Compound & Symmetry & System & Theory & Formation energy E$_f$ [eV] \\
\hline
Mn5Ti(PO4)6 & P1 & neutral Mn vacancy, Mn-rich & r2SCAN+U & 5.56 \\
TlAgMgHgS$_4$ & No. 82 & neutral point defect V$_{\mathrm{Ag}}$, μ_Ag at the Ag-rich limit & DFT-r2SCAN & 1.37 \\
Sr$_4$AlTi$_3$O$_{12}$ & No. 229 & neutral point defect V$_{\mathrm{O}}$, μ_O at the O-rich limit & DFT-r2SCAN & -0.31 \\
ScH2Br & Pca21 & neutral Sc vacancy, Sc-rich & DFT-r2SCAN & 5.13 \\
Ni$_5$PtZn$_2$ & No. 139 & neutral point defect V$_{\mathrm{Ni}}$, μ_Ni at the Ni-rich limit & DFT-r2SCAN & 1.25 \\
ordered Ni$_2$Ge$_{0.5}$Si$_{0.5}$ & No. 187 & neutral point defect V$_{\mathrm{Ni}}$, μ_Ni at the Ni-rich limit & DFT-r2SCAN & -0.23 \\
TiV$_2$C$_2$ & No. 166 & neutral point defect v$_{\mathrm{C}}$, μ_C at the C-rich limit & DFT-r2SCAN & 2.45 \\
Li$_8$Hf$_7$N$_{12}$ & No. 12 & neutral point defect V$_{\mathrm{N}}$, μ_N at the N-rich limit & DFT-r2SCAN & 3.86 \\